Computed values

Ta8B3C in P422 | TPSS (remark: doubtful: it includes the strain energy of another functional's geometry) | ΔH_mix relative to Ta2B (I4/mcm) and Ta2C (I4/mcm): -6.628 meV atom⁻¹